Calculations on the reaction AlH(CH3)2* → AlH(CH3)* + CH3* on Al-terminated RuAl(100) precovered with 1.9 tmm per nm² (1.07 nm² cell, tmm: trimethylenemethane) with RPBE//rev-vdW-DF2 (remark: this method puts whole depositions too far uphill) yield a reaction energy with each species adsorbed separately of 0.35 eV.